Simulation summary

Compound  Space group  System  Method  Remark  Result
Sc4Ni2ZnGa  R-3m  Li substituting for Ni, 1 in 8  HSE  -  substitution energy E_sub 0.6 eV
ZnWO4  P21/c  (010) surface, 11.7 Å film  HSE  -  IP 8.4 eV
ReLaK2N4  No. 82  -  MS-B86bl  -  hole effective mass mh* harmonically averaged over directions 2.505 m_0
HfSrP2  No. 160  (11-20) surface plane, slab thickness = 9.6 Å  LDA  doubtful: it includes the strain energy of another functional's geometry  γ_surf 1.2 J/m2